DFT results

LAK on r2SCAN geometries run on amorphous In2O3, O atom (bonded to 4 In; 3.37 Å from the defect) at interstitial H (charge +1; as a hydroxyl; nearest metals In at 2.6 Å, In at 2.8 Å, In at 2.9 Å, In at 3.2 Å and In at 3.3 Å) (remark: such values missed their lab check; a learned potential made the glass) finished: ¹⁷O quadrupolar coupling constant C_Q = 0.92 MHz
LAK on r2SCAN geometries run on a-InGaZnO4 (cooling rate 3 K/ps), O atom (neighbours Ga at 1.85 Å (which has 4 O), In at 2.06 Å (5 O), In at 2.26 Å (5 O); 3.21 Å from the defect) at an O vacancy (charge 0; the missing O was bonded to 3 In and 1 Zn; nearest metals Zn at 1.7 Å, In at 1.8 Å, In at 2.6 Å, In at 3.1 Å and In at 3.3 Å) (remark: such values missed their lab check; a learned potential made the glass) finished: ¹⁷O quadrupolar coupling constant C_Q = 4.71 MHz, electric field gradient asymmetry parameter = 0.28
r2SCAN run on amorphous In-Ga oxide (In:Ga = 1:1), O atom (bonded to 1 In and 2 Ga at 1.91 to 2.16 Å), defect-free, quenched sample 3 (remark: such values missed their lab check; a learned potential made the glass) finished: ¹⁷O quadrupolar coupling constant C_Q = 3.50 MHz, electric field gradient asymmetry parameter = 0.32
LAK on r2SCAN geometries run on amorphous In-Ga-Zn oxide (In:Ga:Zn = 2:3:1), O atom (bonded to 1 In and 2 Ga at 1.85 to 2.14 Å) (the higher in coupling of 2 such), defect-free, quenched sample 2 (remark: such values missed their lab check; a learned potential made the glass) finished: ¹⁷O quadrupolar coupling constant C_Q = 5.59 MHz
HSE06 on r2SCAN geometries run on amorphous In-Zn oxide (In:Zn = 2:1), O atom (bonded to 3 In and 1 Zn; 3.05 Å from the defect) at an O vacancy (charge 0; the missing O was bonded to 3 In; nearest metals In at 1.6 Å, In at 2.0 Å, In at 2.3 Å, In at 3.6 Å and In at 3.6 Å) (remark: such values missed their lab check; a learned potential made the glass; it may ionize in a larger cell) finished: ¹⁷O quadrupolar coupling constant C_Q = -3.04 MHz
HSE06 on r2SCAN geometries run on amorphous In-Ga-Zn oxide (In:Ga:Zn = 4:2:3), O atom (bonded to 2 In and 2 Ga; 3.41 Å from the defect) at an O vacancy holding two H (charge 0; as two H on metals; the missing O was bonded to 4 In; nearest metals In at 2.1 Å, In at 2.2 Å, In at 2.6 Å, In at 2.6 Å and In at 3.3 Å) (remark: such values missed their lab check; a learned potential made the glass) finished: ¹⁷O quadrupolar coupling constant C_Q = -2.13 MHz
r2SCAN run on a-In–Ga–Zn–O with cation ratio In:Ga:Zn = 1:1:4, O atom (bonded to 2 Ga and 1 Zn; 3.30 Å from the defect) at an O vacancy holding one H (charge +1; as H on metal; the missing O was bonded to 1 In, 1 Ga and 2 Zn; nearest metals Ga at 1.9 Å, Zn at 2.0 Å, In at 2.5 Å, Zn at 2.6 Å and Zn at 3.3 Å) (remark: such values missed their lab check; a learned potential made the glass) finished: ¹⁷O quadrupolar coupling constant C_Q = 4.35 MHz, electric field gradient asymmetry parameter = 0.44
r2SCAN run on a-In–Ga–Zn–O with cation ratio In:Ga:Zn = 2:1:1, O atom (bonded to 2 In and 1 Ga at 1.87 to 2.25 Å), pristine, quenched model 4 (remark: such values missed their lab check; a learned potential made the glass) finished: ¹⁷O quadrupolar coupling constant C_Q = 4.60 MHz, electric field gradient asymmetry parameter = 0.43
r2SCAN run on amorphous In-Ga-Zn oxide (In:Ga:Zn = 10:1:1), O atom (bonded to 4 In; 3.70 Å from the defect) at an O vacancy holding two H (charge +2; as one H on metal and a hydroxyl; the missing O was bonded to 4 In; nearest metals In at 2.1 Å, In at 2.2 Å, In at 2.3 Å, In at 2.3 Å and In at 3.4 Å) (remark: such values missed their lab check; a learned potential made the glass) finished: ¹⁷O quadrupolar coupling constant C_Q = 2.75 MHz, electric field gradient asymmetry parameter = 0.36
HSE06 on r2SCAN geometries run on amorphous Ga-Zn oxide (Ga:Zn = 2:1), O atom (bonded to 2 Ga and 1 Zn; 3.07 Å from the defect) at interstitial H (charge -1; as a hydroxyl; nearest metals Zn at 2.6 Å, Zn at 2.6 Å, Zn at 2.6 Å, Zn at 2.7 Å and Zn at 2.7 Å) (remark: such values missed their lab check; a learned potential made the glass; metals trap two of the electrons, and in HSE06 such forms are almost never as stable as charge +1; includes a lasting rearrangement of the glass) finished: ¹⁷O quadrupolar coupling constant C_Q = 5.61 MHz
r2SCAN run on amorphous In-Ga-Zn oxide (In:Ga:Zn = 3:1:2), O atom (bonded to 3 In and 1 Ga at 1.85 to 2.36 Å), defect-free, quenched sample 3 (remark: such values missed their lab check; a learned potential made the glass) finished: ¹⁷O quadrupolar coupling constant C_Q = -4.04 MHz, electric field gradient asymmetry parameter = 0.54
LAK on r2SCAN geometries run on amorphous In-Zn oxide (In:Zn = 5:1), O atom (bonded to 3 In and 1 Zn; 3.29 Å from the defect) at an O vacancy (charge +2; the missing O was bonded to 2 In and 1 Zn; nearest metals In at 1.9 Å, Zn at 2.0 Å, In at 2.2 Å, In at 3.0 Å and In at 3.2 Å) (remark: such values missed their lab check; a learned potential made the glass; the structure isn't a minimum in HSE06) finished: ¹⁷O quadrupolar coupling constant C_Q = 2.37 MHz
LAK on r2SCAN geometries run on amorphous-phase Ga2O3, O atom (bonded to 3 Ga; 3.67 Å from the defect) at an O vacancy holding one H (charge +1; as H on metal; the missing O was bonded to 3 Ga; nearest metals Ga at 1.7 Å, Ga at 2.0 Å, Ga at 2.0 Å, Ga at 2.9 Å and Ga at 3.1 Å) (remark: such values missed their lab check; a learned potential made the glass; the sign means little, as η is near 1) finished: ¹⁷O quadrupolar coupling constant C_Q = -2.59 MHz
r2SCAN run on amorphous gallium-zinc oxide (1:5 Ga:Zn), O atom (bonded to 4 Zn; 3.88 Å from the defect) at interstitial H (charge -1; as a hydroxyl; nearest metals Zn at 2.4 Å, Zn at 2.4 Å, Zn at 2.4 Å, Ga at 2.9 Å and Zn at 2.9 Å) (remark: such values missed their lab check; a learned potential made the glass; metals trap two of the electrons, and in HSE06 such forms are almost never as stable as charge +1) finished: ¹⁷O quadrupolar coupling constant C_Q = 1.66 MHz, electric field gradient asymmetry parameter = 0.38
r2SCAN run on amorphous In-Ga-Zn oxide (In:Ga:Zn = 1:3:6), O atom (bonded to 1 In and 3 Zn; 2.79 Å from the defect) at an O vacancy holding one H (charge -1; as H on metal; the missing O was bonded to 2 Ga and 2 Zn; nearest metals Ga at 1.3 Å, Zn at 1.8 Å, Zn at 2.0 Å, Zn at 3.1 Å and Ga at 3.6 Å) (remark: such values missed their lab check; a learned potential made the glass; metals trap two of the electrons, and in HSE06 such forms are almost never as stable as charge +1; includes a lasting rearrangement of the glass) finished: ¹⁷O quadrupolar coupling constant C_Q = 3.73 MHz, electric field gradient asymmetry parameter = 0.15
r2SCAN run on amorphous In-Zn oxide (In:Zn = 1:2), O atom (bonded to 1 In and 3 Zn; 2.99 Å from the defect) at an O vacancy holding one H (charge -1; as H on metal; the missing O was bonded to 4 In; nearest metals In at 1.9 Å, In at 2.2 Å, In at 2.3 Å, In at 2.7 Å and Zn at 2.9 Å) (remark: such values missed their lab check; a learned potential made the glass; it may ionize in a larger cell; metals trap two of the electrons, and in HSE06 such forms are almost never as stable as charge +1) finished: ¹⁷O quadrupolar coupling constant C_Q = -3.14 MHz, electric field gradient asymmetry parameter = 0.63
LAK on r2SCAN geometries run on amorphous In-Ga-Zn oxide (In:Ga:Zn = 1:3:2), O atom (bonded to 1 In and 3 Zn; 2.82 Å from the defect) at interstitial H (charge -1; as a hydroxyl; nearest metals Ga at 2.4 Å, Zn at 2.6 Å, In at 2.9 Å, Zn at 3.0 Å and Zn at 3.0 Å) (remark: such values missed their lab check; a learned potential made the glass; metals trap two of the electrons, and in HSE06 such forms are almost never as stable as charge +1; includes a lasting rearrangement of the glass) finished: ¹⁷O quadrupolar coupling constant C_Q = 1.54 MHz
r2SCAN with semicore states run on amorphous indium-gallium oxide (2:1 In:Ga), O atom (bonded to 2 In and 2 Ga at 1.86 to 2.45 Å), pristine, quenched model 2 (remark: such values missed their lab check; a learned potential made the glass) finished: ¹⁷O quadrupolar coupling constant C_Q = 4.55 MHz
r2SCAN run on a-In–Ga–Zn–O with cation ratio In:Ga:Zn = 2:1:2, O atom (bonded to 2 In and 2 Zn; 3.26 Å from the defect) at an O vacancy holding one H (charge -1; as H on metal; the missing O was bonded to 3 In; nearest metals In at 2.1 Å, In at 2.1 Å, In at 2.2 Å, Ga at 3.3 Å and In at 3.3 Å) (remark: such values missed their lab check; a learned potential made the glass; metals trap two of the electrons, and in HSE06 such forms are almost never as stable as charge +1) finished: ¹⁷O quadrupolar coupling constant C_Q = 3.41 MHz, electric field gradient asymmetry parameter = 0.25
r2SCAN with semicore states run on a-In–Ga–Zn–O with cation ratio In:Ga:Zn = 1:1:2, O atom (bonded to 1 In, 1 Ga and 1 Zn at 1.82 to 2.06 Å), pristine, quenched model 4 (remark: such values missed their lab check; a learned potential made the glass) finished: ¹⁷O quadrupolar coupling constant C_Q = 4.67 MHz
HSE06 on r2SCAN geometries run on amorphous indium-gallium oxide (1:5 In:Ga), O atom (bonded to 1 In and 2 Ga; 3.23 Å from the defect) at an O vacancy holding one H (charge -1; as H on metal; the missing O was bonded to 3 Ga; nearest metals Ga at 2.1 Å, Ga at 2.2 Å, Ga at 2.3 Å, Ga at 3.1 Å and Ga at 3.7 Å) (remark: such values missed their lab check; a learned potential made the glass; metals trap two of the electrons, and in HSE06 such forms are almost never as stable as charge +1; includes a lasting rearrangement of the glass) finished: ¹⁷O quadrupolar coupling constant C_Q = 3.74 MHz
HSE06 on r2SCAN geometries run on a-In–Ga–Zn–O with cation ratio In:Ga:Zn = 1:4:1, O atom (bonded to 2 Ga and 1 Zn at 1.83 to 1.92 Å), pristine, quenched model 1 (remark: such values missed their lab check; a learned potential made the glass) finished: ¹⁷O quadrupolar coupling constant C_Q = 5.01 MHz
LAK on r2SCAN geometries run on amorphous indium-gallium oxide (3:1 In:Ga), O atom (bonded to 3 Ga; 3.33 Å from the defect) at an O vacancy holding one H (charge -1; as H on metal; the missing O was bonded to 1 In and 2 Ga; nearest metals Ga at 1.8 Å, In at 2.0 Å, Ga at 2.7 Å, Ga at 3.0 Å and Ga at 3.5 Å) (remark: such values missed their lab check; a learned potential made the glass; it may ionize in a larger cell; metals trap two of the electrons, and in HSE06 such forms are almost never as stable as charge +1) finished: ¹⁷O quadrupolar coupling constant C_Q = 6.22 MHz
LAK on r2SCAN geometries run on amorphous gallium-zinc oxide (5:1 Ga:Zn), O atom (of a hydroxyl; neighbours Ga at 1.96 Å (which has 5 O), Ga at 1.98 Å (5 O); H at 0.969 Å; 0.97 Å from the defect) at interstitial H (charge -1; as a hydroxyl; nearest metals Ga at 2.3 Å, Ga at 2.4 Å, Ga at 2.4 Å, Ga at 2.9 Å and Ga at 3.0 Å) (remark: such values missed their lab check; a learned potential made the glass; metals trap two of the electrons, and in HSE06 such forms are almost never as stable as charge +1; the sign means little, as η is near 1) finished: ¹⁷O quadrupolar coupling constant C_Q = -6.58 MHz, electric field gradient asymmetry parameter = 0.96